r²SCAN+rVV10 run on α-cristobalite SiO2(101) with 4.9 single silanols per nm², reaction O-SiH3* + iPrOH → O-SiH2(OiPr)* + H2 (co-reactant's ligand exchange; following O-H* + SiH3(NiPr2) → O-SiH3* + HNiPr2; the grafted Si is bonded to one O of the surface), 1.63 nm² cell finished: saddle-point distance R(Si···O) of the bond formed in the reaction = 1.76 Å, saddle-point distance R(H···O) of the bond formed in the reaction = 1.36 Å, H–H separation in the transition state (bond formed in the reaction) = 1.04 Å, interatomic O-H distance at the TS for the shorter of two bonds that break = 1.08 Å, interatomic O-H distance at the TS for the longer of two bonds that break = 1.18 Å, TS bond length of the scissile Si-H bond = 1.79 Å